With HSE06 on r²SCAN geometries, we obtain for an Ir atom dissolved interstitially in amorphous GeSe (q = +1 e, Fermi level in mid-gap, arithmetic mean over the global-minimum sites of the cells) (remark: not checked against measurements; a learned potential made the glass) a solution energy relative to a free Ir atom of -7.31 eV.
With LDA, we obtain for anatase TiO2 with 2 Y for Ti and 1 O vacancy in 24 formula units (lowest arrangement found, stress-free, space group Pm, the ideal anatase cell's axes a ≤ b) (remark: the same calculation in PBEsol on the r2SCAN+rVV10 structure missed its lab check) an electronic dielectric constant along a of 6.23, an ion-clamped dielectric constant along b of 6.49 and a high-frequency relative permittivity parallel to the c axis of 5.86.
With HSE06 on r²SCAN geometries, we obtain for an O atom (bonded to 1 Ga and 2 Zn at 1.77 to 1.88 Å) in amorphous phase of In-Ga-Zn-O with 2:3:1 cation stoichiometry (defect-free, melt-quenched sample 7) (remark: such values missed their lab check; a learned potential made the glass) a ¹⁷O NMR quadrupolar coupling parameter C_Q of 4.44 MHz.
With PBEsol ΔSCF on r²SCAN+rVV10 geometries, we obtain for an N atom (in C9H17HfN2; bonded to 2 C and Hf; one of 2 alike) of reacted HfCp(NMe2)3 (split into C9H17HfN2 (on Ge) and C2H6N (on Si)) on bare Si0.5Ge0.5(100), with buckled dimers (p(2×2)) (coverage 0.82 per nm²) (remark: its lab check passed, but had no case like this; one random arrangement of the alloy; other products may be lower) a N 1s BE (vs. E_vac of the adsorbate-free surface, one-point calibration to experiment) of 403.25 eV.
With rev-vdW-DF2, we obtain for the band of the Al-O stretch of OH bonded to Al (mixed with the motion of the slab's own bonds; 2 modes per cell) at the reacting site after the step O-H* + SiMe3(NMe2) → O-SiMe3* + HNMe2 on AlN(101̄0) with all Al on-top sites singly occupied by OH and all N on-top sites by H (in-plane cell area of 0.9 nm²) (remark: the product may have lower forms) an intensity-weighted average harmonic wavenumber of 756 cm-1.
With ωB97M-V//r²SCAN+rVV10, we obtain for the reaction O-H* + GaMe2(OiPr) → O-GaMe(OiPr)* + CH4 (first ligand exchange) on (010)-oriented β-Ga₂O₃ with a hydroxylated surface, 5.8 terminal and 5.8 bridge-bonded OH per nm² (A = 1.37 nm² per surface cell) (remark: not checked against measurements; a surface atom is also pulled from its site; other bonds change too) a reaction energy from separated reactants to separated products of -2.48 eV and a desorption energy of the gas-phase product of 0.14 eV.
Calculations on the reaction SiH2Cl2* → SiHCl2* + H* on Si-terminated TaSi2(10-12) precovered with 11.8 Si per nm² (1.53 nm² cell) with RPBE//rev-vdW-DF2 (remark: it binds differently on the clean surface) yield an ETS(covered) − ETS(clean), both relative to the gas phase of 1.05 eV.
With r²SCAN molecular dynamics, we obtain for the recoil ejection of AlF from the surface of fluorinated α-Al2O3(0001), with 15.3 bridging F per nm², then modified (O replaced by 2 F: 0.7 per nm²) (13.75 eV recoil along the outward surface normal applied to AlF as a unit, bridging ligands included, 2 Al-O, 3 Al-F and 1 F-Al surface bonds, Al 3.50 Å beneath the topmost atom, 1.37 nm² supercell, T = 0 K, single MD trajectory, fragment taken as the kicked atoms with any ligands carried along, less any that detached) (remark: may be off, as the trajectory didn't conserve energy well) a magnetic moment within the departing fragment's atomic spheres at 7.26 fs of 0.00 μB, a magnetic moment within the departing fragment's atomic spheres at 15.51 fs of 0.00 μB, a magnetic moment within the departing fragment's atomic spheres at 25.51 fs of 0.00 μB, a magnetic moment within the departing fragment's atomic spheres at 38.58 fs of 0.00 μB, a magnetic moment within the departing fragment's atomic spheres at 52.34 fs of 0.00 μB and a magnetic moment within the departing fragment's atomic spheres at 67.35 fs of 0.00 μB.
Calculations on an O atom (bonded to 3 Al at 1.79 to 1.80 Å; 2.0 Å from the defect's centre; 3.0 Å into the amorphous Al2O3 from the interface at the Si face (0001) of 4H-SiC) at interstitial H (charge -1; 2.9 Å into the amorphous Al2O3 from the interface at the Si face (0001) of 4H-SiC) in a stack of Al2O3 on 4H-SiC(0001) with HSE06 ΔSCF (remark: atoms' shifts narrowly missed their lab check; one small model of the interface; includes a wider rearrangement of the stack) yield an O 1s chemical shift from the average binding energy in the bulk-like region of the amorphous Al₂O₃ in the absence of the defect of -2.36 eV.
Calculations on a Ge dangling bond with three Ge back-bonds in the near-interface region of Ge(001) covered by GeO₂ (0.9 Å into the Ge from interface 1, total charge +1, reaction: Ge-H → bare Ge + H in a nearby bond) with r²SCAN + harmonic transition-state theory (remark: one path at one site in one model; a carrier stays in the bands, so the reacting atoms have another charge; only H's modes are counted; no tunnelling; not checked against measurements) yield a kH/kD for the forward reaction at 125 °C of 1.8, a kH/kD for the forward reaction at 400 °C of 1.6, a reverse H/D kinetic isotope effect at 125 °C of 1.5 and a reverse H/D kinetic isotope effect at 400 °C of 1.4.
Calculations on an O atom (bonded to 4 Zn; 3.05 Å from the defect) at an O vacancy (charge 0; the missing O was bonded to 4 Zn; nearest metals Zn at 1.4 Å, Zn at 1.4 Å, Zn at 1.7 Å, Zn at 3.1 Å and Zn at 3.4 Å) in a-Ga-Zn-O (cation ratio Ga:Zn = 1:2) with HSE06 on r²SCAN geometries (remark: such values missed their lab check; a learned potential made the glass) yield a ¹⁷O NMR quadrupolar coupling parameter C_Q of 1.61 MHz.
With RPBE//rev-vdW-DF2, we obtain for NiCp(NO) adsorbed on Ni-terminated δ-Ni2Si(100) (axes b < a < c) precovered with 5.7 CH3 per nm² (in-plane cell area 1.05 nm²) (remark: the same calculation in rev-vdW-DF2 missed its lab check on clean surfaces; the layer rearranges into a higher form than its reference, and a lower one may exist) an E_ads (negative if bound) of 0.43 eV.
With optB88-vdW//rev-vdW-DF2, we obtain for the Si₃H₈* → SiH₃SiHSiH₃* + H* elementary reaction on Si-terminated IrSi ((011) facet, axes b < a < c) with an Si precoverage of 7.6 per nm² (in-plane cell area 1.57 nm²) (remark: the same calculation in rev-vdW-DF2 missed its lab check on clean surfaces' barriers) an activation barrier relative to the adsorbed reactant of 0.16 eV, a reverse barrier height, Eb,rev, from products at infinite separation on the surface of 1.30 eV and a transition-state energy relative to the gas-phase reactant of -0.52 eV.
Calculations on an Ir atom occupying a Zr lattice site in monoclinic O₂Zr (total magnetization (μB): 1 for q = -4, 0 for q = -5) with HISS (remark: it has rearranged away from the named sites; one charge is never the lowest (negative U); such values missed their lab check) yield an E_rel (q = -4, from the q = -5 geometry) of 1.10 eV, a HR factor, q = -4, starting at the q = -5 geometry of 36, an accepting-mode phonon energy ħΩ for charge state -4, along the -4/-5 configuration coordinate of 25 meV, an E_rel (q = -5, from the q = -4 geometry) of 1.04 eV, a HR factor, q = -5, starting at the q = -4 geometry of 34 and an accepting-mode phonon energy ħΩ for charge state -5, along the -4/-5 configuration coordinate of 25 meV.
With DD-r²SCAN, we obtain for a complex of a F interstitial and an O interstitial in Si-I (μ_tot(q = 0) = 1 μB, μ_tot(q = -1) = 0 μB, q = 0 in a metastable atomic configuration) (remark: one charge is never the lowest (negative U); such values missed their lab check) an accepting-mode phonon energy ħΩ for charge state 0, along the 0/-1 configuration coordinate of 26 meV, an E_rel (q = -1, from the q = 0 geometry) of 0.46 eV, a HR factor, q = -1, starting at the q = 0 geometry of 12, an accepting-mode phonon energy ħΩ for charge state -1, along the 0/-1 configuration coordinate of 37 meV and an emission bandwidth at 0 K for electron capture by a center of charge 0 of 0.26 eV.
Calculations on Hf(NH₂)Br₃* → Hf(HBr)(NH)Br₂* on Hf/N-terminated HfN(100) with RPBE//rev-vdW-DF2 (remark: this method puts whole depositions too far uphill) yield a reaction energy with each species adsorbed separately of 2.78 eV.
Calculations on an ordered monolayer of the carboxylic acid C8H8O2 (R-COOH → RCOO* + ½ H2, R = benzyl) on bare Co(0001) surface (molecules packed at 3.17 per nm², 1 to a cell) with BEEF-vdW on rev-vdW-DF2 geometries (remark: not checked against measurements; uncertain by about 0.2 μB) yield an adsorption-induced change in the spin magnetic moment of the ferromagnetic slab of 0.1 μB per molecule.
Calculations on the reaction O-H* + Ti(NMe2)4 → O-Ti(NMe2)3* + HNMe2 (first ligand exchange) on hydroxylated bixbyite In₂O₃(111), OH_br density = 3.4 nm⁻² (br = bridging) (A = 1.78 nm² per surface cell) with HSE06-D3(BJ)//r²SCAN+rVV10 (remark: not checked against measurements; other bonds change too) yield a reaction energy from separated reactants to separated products of -2.06 eV, a reaction energy ΔE, separated reactants → adsorbed products (before desorption) of -2.61 eV and a desorption energy of the gas-phase product of 0.55 eV.
Calculations on an O atom (neighbours Ga at 1.87 Å (which has 5 O), Ga at 1.89 Å (5 O), In at 2.14 Å (6 O); 2.59 Å from the defect) at an O vacancy holding one H (charge -1; as H on metal; the missing O was bonded to 2 Ga; nearest metals Ga at 1.9 Å, Ga at 2.3 Å, Zn at 2.6 Å, Ga at 2.9 Å and Zn at 3.0 Å) in amorphous phase of In-Ga-Zn-O with 1:4:1 cation stoichiometry with HSE06 ΔSCF on r²SCAN geometries (remark: not checked against measurements; a learned potential made the glass; metals trap two of the electrons, and in HSE06 such forms are almost never as stable as charge +1; without the cell's charged background, about 0.2 eV higher per unit of positive charge) yield an EB(O 1s) − ⟨EB(O 1s, defect-free film)⟩ of -0.57 eV.
Calculations on a Zn atom (bonded to 4 O at 1.94 to 2.19 Å) in a-In-Zn-O (cation ratio In:Zn = 1:3) (defect-free, melt-quenched sample 5) with r²SCAN (remark: such values missed their lab check; a learned potential made the glass) yield a zinc-67 quadrupolar coupling C_Q of 36.0 MHz and an asymmetry parameter of the nuclear quadrupole interaction of 0.57.
Calculations on the bilayer of WSSe (S-W-Se from the bottom) over WSSe (Se-W-S from the bottom) along the sliding path from AbA BcB to AbA CaC (biaxial strain ε = +4%, site order: bottom to top, uppercase = anion) with optB86b-vdW (remark: not checked against measurements) yield an in-plane lattice constant held at that of the equally strained single layer of 3.361 angstrom, a change in the electrostatic potential step (top vacuum minus bottom vacuum) of 158.6 mV, a switchable out-of-plane polarization P_2D (half the absolute change in dipole per area) of 0.702 pC/m, a monolayer C11^2D of 102.6 N/m and a monolayer C12^2D of 20.8 N/m.
Calculations on the reaction Ga(OH)3* → Ga vacancy + Ga(OH)3(g) at a top Ga atom (originally bonded to 5 F) on GaF₃(011̄2) at its fivefold site (surface area of 2.01 nm² per cell) with r²SCAN+rVV10 (remark: not checked against measurements) yield an E_des of the etch product of 5.65 eV.
With RPBE on rescaled r²SCAN geometries, we obtain for an O interstitial in NiSi (Pnma, No. 62) (most stable configuration, O chemical potential from H₂O (reactant) and H₂ (product)) (remark: not checked against measurements) a solution energy E_sol excluding zero-point energy of 2.71 eV and a ZPE-corrected solution energy (ZPE from r2SCAN) of 2.51 eV.
With harmonic transition-state theory on optB88-vdW//rev-vdW-DF2, we obtain for N₂H₄* → NH₂NH* + H* on Mo(321) already carrying 1.2 × 10¹⁴ C₆H₆/cm² (in-plane cell area 1.67 nm²) (remark: the same calculation in rev-vdW-DF2 missed its lab check on clean surfaces' barriers) a decadic logarithm of the forward rate coefficient in s⁻¹ at 200 °C of 8.8, a decadic logarithm of the forward rate coefficient in s⁻¹ at 300 °C of 9.5, a decadic logarithm of the forward rate coefficient in s⁻¹ at 400 °C of 10.1 and a log10(k_rev/s⁻¹) at 300 °C, per site at unit coverages of -1.9.
With PBEsol on HSE06 geometries, we obtain for a complex of a C atom occupying a Si lattice site and a Zr atom occupying a Si lattice site in α-quartz O₂Si (charge -1, spin 1/2, about C1 symmetry, nucleus: Si with 4 O at 1.61 to 1.63 Å, 2.57 Å from the atom with the most spin) (remark: a lower, rearranged state exists; the isotropic part lacks core polarization) a Fermi-contact hyperfine coupling a for silicon-29 of -7.08 MHz and an A_dip(²⁹Si) (A∥ = A_iso + 2A_dip) of -1.46 MHz.
Calculations on a ZrSSe/SnSe₂ van der Waals bilayer sliding from AbC AbC to AbC BcA stacking, upper ZrSSe layer with S facing SnSe₂, Se facing vacuum and Zr in between (bottom-up stacking notation, uppercase anions, strained into a commensurate 1×1 cell) with optB86b-vdW (remark: not checked against measurements) yield a lattice parameter a of 3.766 angstrom, a change in the electrostatic potential step (top vacuum minus bottom vacuum) of 23.6 mV and a switchable out-of-plane polarization P_2D (half the absolute change in dipole per area) of 0.104 pC/m.
Calculations on the aqueous equilibrium [Bi(C4H4O6)(H2O)5]⁺ ⇌ [Bi(C4H3O6)(H2O)3] + 2 H2O + H⁺ (ligand, in any protonation state: L-tartrate) with PBE0-D3(BJ)/SMD//B3LYP-D4 with no outer waters and a literature proton hydration energy (remark: the same calculation in ωB97M-V/SMD missed its lab check; the method's mean absolute error on like measurements is 4.1 log units) yield an ionisation constant pKa at 25 °C of -0.4.
Calculations on N substituting for O near the a-Al₂O₃/a-InGaZnO₄ interface (site with 1 Al, 1 Ga and 1 In neighbors in amorphous InGaZnO₄, 0.6 Å away from interface 2) with HSE06 (remark: one site in one model; a metastable level; the glass itself may hold the carrier; includes a wider rearrangement of the stack; not converged with the cell's size; an unsure charge correction; its depth differs with its charge; this method missed its lab check; includes rebonding) yield a mass-weighted displacement ΔQ between charge states +4 and +3 of 26.1 amu^½ Å.
With B3LYP-D4/C-PCM, we obtain for the Ge-Ge bond oxidation by aqueous H₂O₂ in wet etching of germanium (modeled as a Ge(GeH₃)(OH)F-GeH₃ cluster) (multistep oxidation in 1 M etchant with 3 extra explicit solvent waters) (remark: this method missed its lab check; ωB97M-V's barriers for Ge and SiGe are far above those from measured etch rates) a Gibbs energy change at 25 °C on going from the structure at the foot of the ωB97M-V barrier to the one at its top of 99.1 kJ mol⁻¹.
Calculations on H at a subsurface interstitial site of Pd(111) (most stable subsurface site at depths of 2.15 to 4.3 Å, 1.7 H per nm²) with r²SCAN+rVV10 on rescaled rev-vdW-DF2 geometries yield a ΔE_abs for ½ H₂(g) → H(abs) (exothermic negative) of -0.10 eV.
With PBEsol on rescaled r²SCAN geometries, we obtain for F interstitial migration in B₂Hf (P6/mmm, No. 191) (remark: not checked against measurements) a migration energy for three-dimensional diffusion excluding zero-point energy of 1.96 eV and a ZPE-corrected 3D migration barrier (ZPE from r2SCAN) of 1.93 eV.
Calculations on an O atom (bonded to 2 Ga and 1 Zn; 3.35 Å from the defect) at an O vacancy (charge +2; the missing O was bonded to 3 Ga; nearest metals Ga at 1.9 Å, Ga at 2.8 Å, Ga at 2.9 Å, Ga at 3.1 Å and Ga at 3.6 Å) in a-Ga-Zn-O (cation ratio Ga:Zn = 5:1) with HSE06 on r²SCAN geometries (remark: such values missed their lab check; a learned potential made the glass; includes a lasting rearrangement of the glass; the sign means little, as η is near 1) yield a ¹⁷O NMR quadrupolar coupling parameter C_Q of -5.96 MHz.